{"formula": "amorphous In-Ga-Zn oxide (In:Ga:Zn = 3:2:1)", "case": "O atom (bonded to 1 In and 2 Ga; 3.74 Å from the defect) at interstitial H (charge +1; as a hydroxyl; nearest metals Ga at 2.4 Å, Zn at 2.5 Å, Ga at 3.1 Å, In at 3.2 Å and Zn at 3.7 Å)", "xc": "DFT-r2SCAN", "remark": "such values missed their lab check; a learned potential made the glass", "¹⁷O NMR quadrupolar coupling parameter C_Q [MHz]": 5.33, "η_Q": 0.13}
{"formula": "amorphous InGaZnO4 (a-InGaZnO4)", "case": "O atom (bonded to 2 Ga and 2 Zn; 3.32 Å from the defect) at interstitial H (charge +1; as a hydroxyl; nearest metals Ga at 2.4 Å, In at 2.6 Å, Ga at 2.8 Å, Ga at 2.9 Å and Zn at 3.0 Å)", "xc": "LAK on r2SCAN geometries", "remark": "such values missed their lab check; a learned potential made the glass; includes a lasting rearrangement of the glass", "¹⁷O NMR quadrupolar coupling parameter C_Q [MHz]": 3.39}
{"formula": "non-crystalline In–Ga–Zn oxide with [In]:[Ga]:[Zn] = 3:1:1", "case": "O atom (bonded to 3 In; 3.95 Å from the defect) at an O vacancy (charge 0; the missing O was bonded to 2 In and 1 Ga; nearest metals Ga at 1.6 Å, In at 1.9 Å, In at 2.6 Å, In at 3.5 Å and In at 3.7 Å)", "xc": "LAK on r2SCAN geometries", "remark": "such values missed their lab check; a learned potential made the glass; it may ionize in a larger cell", "¹⁷O NMR quadrupolar coupling parameter C_Q [MHz]": -2.93}
{"formula": "amorphous In-Ga-Zn oxide (In:Ga:Zn = 1:3:6)", "case": "O atom (bonded to 1 In, 1 Ga and 1 Zn; 3.26 Å from the defect) at interstitial H (charge -1; as a hydroxyl; nearest metals Ga at 2.4 Å, Zn at 2.6 Å, In at 2.7 Å, In at 2.7 Å and Zn at 3.0 Å)", "xc": "LAK on r2SCAN geometries", "remark": "such values missed their lab check; a learned potential made the glass; metals trap two of the electrons, and in HSE06 such forms are almost never as stable as charge +1", "¹⁷O NMR quadrupolar coupling parameter C_Q [MHz]": 4.52}
{"formula": "non-crystalline In–Ga–Zn oxide with [In]:[Ga]:[Zn] = 4:2:3", "case": "O atom (bonded to 1 In, 1 Ga and 1 Zn; 3.18 Å from the defect) at an O vacancy holding one H (charge +1; as H on metal; the missing O was bonded to 1 In, 1 Ga and 2 Zn; nearest metals Zn at 1.9 Å, Zn at 2.0 Å, Ga at 2.9 Å, Ga at 3.0 Å and In at 3.7 Å)", "xc": "LAK on r2SCAN geometries", "remark": "such values missed their lab check; a learned potential made the glass; includes a lasting rearrangement of the glass", "¹⁷O NMR quadrupolar coupling parameter C_Q [MHz]": 5.52}
{"formula": "amorphous In-Ga-Zn oxide (In:Ga:Zn = 2:1:1)", "case": "O atom (bonded to 1 In, 1 Ga and 1 Zn; 2.93 Å from the defect) at interstitial H (charge -1; as H on metal; nearest metals Zn at 1.6 Å, Zn at 1.7 Å, In at 2.6 Å, Ga at 2.9 Å and Zn at 3.2 Å)", "xc": "DFT-r2SCAN", "remark": "such values missed their lab check; a learned potential made the glass; usually not the lowest form at this charge; includes a lasting rearrangement of the glass", "¹⁷O NMR quadrupolar coupling parameter C_Q [MHz]": -2.22, "η_Q": 0.83}
{"formula": "a-Ga-Zn-O (cation ratio Ga:Zn = 5:1)", "case": "O atom (neighbours Ga at 1.90 Å (which has 4 O), Ga at 1.90 Å (5 O), Ga at 2.12 Å (5 O), Zn at 2.14 Å (4 O); 3.09 Å from the defect) at an O vacancy (charge +2; the missing O was bonded to 3 Ga and 1 Zn; nearest metals Ga at 2.1 Å, Ga at 2.3 Å, Ga at 2.8 Å, Zn at 2.9 Å and Ga at 3.1 Å)", "xc": "LAK on r2SCAN geometries", "remark": "such values missed their lab check; a learned potential made the glass; includes a lasting rearrangement of the glass", "¹⁷O NMR quadrupolar coupling parameter C_Q [MHz]": 3.54, "η_Q": 0.55}
{"formula": "amorphous In-Ga oxide (In:Ga = 3:1)", "case": "O atom (bonded to 2 In and 1 Ga; to 3 In and 1 Ga without the defect; 2.47 Å from the defect) at an O vacancy (charge +2; the missing O was bonded to 2 In and 1 Ga; nearest metals In at 2.1 Å, Ga at 2.4 Å, In at 2.8 Å, In at 3.1 Å and In at 3.5 Å)", "xc": "HSE06 on r2SCAN geometries", "remark": "such values missed their lab check; a learned potential made the glass; includes a lasting rearrangement of the glass", "¹⁷O NMR quadrupolar coupling parameter C_Q [MHz]": 5.74}